Computed values

Within HSE, a neutral Se vacancy (next to 3 Cr and 1 Cu) in CuCr5Se8 [I-4m2] (28-atom cell, from the pure elements) (remark: doubtful: it includes the strain energy of another functional's geometry) is found to have a ΔEf of 1.74 eV.
Within PET-OMat-S (machine-learned potential), a neutral argon interstitial defect (Ar_i) in Ba1 Pd8 Pt4 [C2/m] (pure-element reservoirs, 26-atom supercell) is found to have a ΔEf of 3.19 eV.
Within GGA-PBEsol, a neutral yttrium-on-copper antisite (Y_Cu) in Ca1 Cu2 Ge2 Y1 [P-3m1] (pure-element reservoirs, 24-atom supercell) is found to have a ΔEf of 0.57 eV.
A neutral Ag-on-Ga antisite in AgCu2GaS4 [Pmn21] (32-atom cell, from the pure elements) was studied in GGA-PBEsol, where its ΔEf equals 2.43 eV.
A neutral missing yttrium atom (v_Y) (next to 3 As, 1 Ge and 2 S) in As4 Ge1 S3 Y8 [R-3m] (pure-element reservoirs, 32-atom supercell) was studied in PET-OMat-S (machine-learned potential), where its ΔEf equals 3.95 eV.
A neutral copper interstitial defect (Cu_i) in As4 Ga3 In2 Sb1 [Cm] (pure-element reservoirs, 30-atom supercell) was studied in r²SCAN, where its ΔEf equals 1.85 eV.
Within LAK, a neutral tungsten-on-tantalum antisite (W_Ta) in Ge1 Si3 Ta1 W1 [P4mm] (pure-element reservoirs, 24-atom supercell) (remark: doubtful: it includes the strain energy of another functional's geometry) is found to have a ΔEf of 0.32 eV.
A neutral Np vacancy in NpS [Pm-3m] (32-atom cell, Np-rich) was studied in N12 (remark: doubtful: it includes the strain energy of another functional's geometry), where its ΔEf equals -0.50 eV.
Within HSE, a neutral titanium-on-niobium antisite (Ti_Nb) (site 2 of 5) in Al1 Nb14 Ti1 [P4/mmm] (pure-element reservoirs, 32-atom supercell) (remark: doubtful: it includes the strain energy of another functional's geometry) is found to have a ΔEf of 0.25 eV.
A neutral missing platinum atom (v_Pt) (site 3 of 3) in Pt5 Ru1 Ti2 [Pbam] (pure-element reservoirs, 32-atom supercell) was studied in GGA-PBEsol, where its ΔEf equals 2.56 eV.
Within HSE, a neutral Se vacancy (next to 2 As) in BaAs2Te2Se6 [P-1] (33-atom cell, from the pure elements) (remark: doubtful: it includes the strain energy of another functional's geometry) is found to have a ΔEf of 1.05 eV.
A neutral missing copper atom (v_Cu) in Cs2 Cu3 F12 Sn1 [R-3m] (pure-element reservoirs, 36-atom supercell) was studied in GGA-PBEsol (remark: not the ground state; doubtful), where its ΔEf equals 2.49 eV.
Within WC, a neutral missing molybdenum atom (v_Mo) (next to 8 Mo) in Mo3 Nb2 Ti1 [Cmm2] (pure-element reservoirs, 24-atom supercell) (remark: doubtful: it includes the strain energy of another functional's geometry) is found to have a ΔEf of 3.84 eV.
A neutral native molybdenum interstitial (Mo_i) in Mo2 Se8 Ta1 W1 [Cm] (pure-element reservoirs, 24-atom supercell) was studied in optB88-vdW (remark: doubtful: it includes the strain energy of another functional's geometry), where its ΔEf equals 1.90 eV.
A neutral missing palladium atom (v_Pd) (site 3 of 5) in Pd12 Pt1 Sn3 [P4/mmm] (pure-element reservoirs, 32-atom supercell) was studied in HSE (remark: doubtful: it includes the strain energy of another functional's geometry), where its ΔEf equals 1.17 eV.
Within r²SCAN, a neutral hafnium-on-vanadium antisite (Hf_V) (site 2 of 3) in Hf1 N6 Nb2 V3 [P3m1] (pure-element reservoirs, 48-atom supercell) (remark: doubtful) is found to have a ΔEf of -1.32 eV.
Within GGA-PBEsol, a neutral missing copper atom (v_Cu) in Ag1 Au1 Cu2 [P4/mmm] (pure-element reservoirs, 32-atom supercell) is found to have a ΔEf of 0.67 eV.
A neutral missing selenium atom (v_Se) (site 3 of 5) in ordered GaTe0.375Se0.625 [Cm] (pure-element reservoirs, 32-atom supercell) was studied in HSE06+D3(BJ) (remark: doubtful: it includes the strain energy of another functional's geometry), where its ΔEf equals 3.61 eV.
Within HSE, a neutral tungsten-on-tantalum antisite (W_Ta) in Mo1 Ta3 W4 [R3] (pure-element reservoirs, 32-atom supercell) (remark: doubtful: it includes the strain energy of another functional's geometry) is found to have a ΔEf of 0.23 eV.
A neutral Al vacancy in Zn7Al [C2/m] (32-atom cell, Al-rich) was studied in HSE (remark: doubtful: it includes the strain energy of another functional's geometry), where its ΔEf equals 0.01 eV.
A neutral germanium-on-palladium antisite (Ge_Pd) in Ge2 Pd1 Y1 Zn1 [I-4m2] (pure-element reservoirs, 25-atom supercell) was studied in SevenNet-0 (machine-learned potential), where its ΔEf equals 1.93 eV.
Within vdW-DF2, a neutral selenium-on-tungsten antisite (Se_W) in Mo1 Se3 Te1 W1 [P-6m2] (pure-element reservoirs, 48-atom supercell) (remark: doubtful: it includes the strain energy of another functional's geometry) is found to have a ΔEf of 4.92 eV.
Within HSE, a neutral missing magnesium atom (v_Mg) (site 1 of 3) in Ca1 Mg5 P4 [P-3m1] (pure-element reservoirs, 40-atom supercell) (remark: doubtful: it includes the strain energy of another functional's geometry) is found to have a ΔEf of 4.21 eV.
A neutral Nb-on-Mo antisite in Nb6MoSn [Pm-3] (32-atom cell, from the pure elements) was studied in MACE-MPA-0 (machine-learned potential), where its ΔEf equals 0.41 eV.
A neutral phosphorus-on-nitrogen antisite (P_N) (site 1 of 2) in As3 Ga7 N2 P2 [P1] (pure-element reservoirs, 28-atom supercell) was studied in rMS-RPBEl (remark: doubtful: it includes the strain energy of another functional's geometry), where its ΔEf equals -0.82 eV.
A neutral native niobium interstitial (Nb_i) in Br9 Cs5 Nb2 S4 [Immm] (pure-element reservoirs, 40-atom supercell) was studied in HSE, where its ΔEf equals -0.15 eV.
Within GGA-PBEsol, a neutral barium-on-zirconium antisite (Ba_Zr) in Ba3 O9 Sc1 Zr2 [P-3m1] (pure-element reservoirs, 30-atom supercell) is found to have a ΔEf of 6.94 eV.
A neutral missing platinum atom (v_Pt) in Pd1 Pt1 Ti1 [Pnma] (pure-element reservoirs, 24-atom supercell) was studied in r²SCAN+SOC (remark: doubtful: it includes the strain energy of another functional's geometry), where its ΔEf equals 2.68 eV.
A neutral scandium-on-gallium antisite (Sc_Ga) in Ga2 Sc5 Si1 [Fmmm] (pure-element reservoirs, 32-atom supercell) was studied in HSE (remark: doubtful: it includes the strain energy of another functional's geometry), where its ΔEf equals 3.44 eV.
A neutral missing ruthenium atom (v_Ru) (site 3 of 4) in Ru9 Ta2 W1 [P4/mmm] (pure-element reservoirs, 48-atom supercell) was studied in PET-MAD-S 1.6 (machine-learned potential), where its ΔEf equals 2.16 eV.
A neutral missing germanium atom (v_Ge) in Cu9 Ge1 Zn2 [P4/mmm] (pure-element reservoirs, 48-atom supercell) was studied in MACE-MPA-0 (machine-learned potential), where its ΔEf equals 1.01 eV.
Within MACE-MPA-0 (machine-learned potential), a neutral missing tin atom (v_Sn) (site 2 of 2) in Cu1 Ga1 O8 Sn3 [Cm] (pure-element reservoirs, 26-atom supercell) is found to have a ΔEf of 5.67 eV.